DFT results

r2SCAN+rVV10 predicts that InP (110) surface, bare before adsorption, with 10.9 × 10¹⁴ Br atoms/cm² adsorbed (1.47 nm² surface cell) (remark: a rebuilt layer, which a real surface needn't reach; from a provisional projection) has an average ICOHP of uncleaved indium–phosphorus back bonds before the surface is modified (raised surface In with 2 added Br attached) of -5.07 eV and a mean ICOHP of unbroken In–P backbonds after surface modification (lifted surface In bound to 2 added Br) of -4.01 eV.